Formula  Symmetry  Case  expt.  Method  Remark  Result
Ti4NbAl2C3  R3m, no. 160  S at the C position (site 1 of 3), 1 in 12  -  r2SCAN  doubtful: it includes the strain energy of another functional's geometry  substitution energy 1.06 eV
Hf2N2S  P6_3/mmc, no. 194  -  -  revPBE  doubtful: it includes the strain energy of another functional's geometry  formation enthalpy -1.77 eV per atom
Cs3Rb3Au2Ge8  Pmm2, no. 25  -  -  PBEsol  -  mean bond length at the Cs site for 12-fold coordination 3.817 Å
zinc-blende GaBi  F-43m  (110) surface, 9.1 Å film  -  PBE  -  electron affinity 3.97 eV
Ga2Al2P3N  Fmm2, no. 42  -  -  PET-OMat-S (machine-learned potential)  -  volume 17.9 Å^3/atom
body-centered tetragonal In (100) surface  -  3.8 Å film  In (I4/mmm): mean surface energy 0.63 J/m² (generally measured just below melting point)  r2SCAN  -  surface energy γ 0.50 J m⁻²
L10 NiFe (101) surface  P4/mmm, no. 123  10.1 Å film  -  PBEsol  -  net magnetization 1.64 μB per atom
Ge5C3  P-43m, no. 215  -  -  PBE  -  bulk modulus B0 124 GPa
WC-type NbN (11-20) surface  P-6m2, no. 187  7.4 Å film  -  PET-MAD-S 1.6 (machine-learned potential)  -  surface energy γ 3.31 J m⁻²
Ta2PdS6  C2/m, no. 12  atomically thin sheet, 1 layer  -  LDA  -  mean density of states in a window of roughly ±0.2 eV centred on EF 0.161 states/eV per atom
B2 RuTi (110) surface  -  17.2 Å film  -  PBEsol  -  E_vac − EF 4.55 eV
Ga3AlAs4 (11-20) surface  R3m, no. 160  4.0 Å film  -  PBEsol  -  VBM depth below vacuum 5.33 eV